PBEsol ΔSCF on r2SCAN+rVV10 geometries run on OH-terminated amorphous SiO2 (4.1 OH nm⁻²), N atom (in C6H16NSi; bonded to 2 C and Si; accepting an H bond from O) of the adsorbed product of the step O-H* + SiMe3(NEt2) → O-SiMe2(NEt2)* + CH4, coverage 0.69 per nm² (remark: not checked against measurements; one small patch, and a learned potential made the glass; the surface is metastable, as it has a lower form; the product may have lower forms) finished: core-level N 1s binding-energy shift (relative to N bonded to 2 C and Si in gaseous SiMe3(NEt2)) = 0.67 eV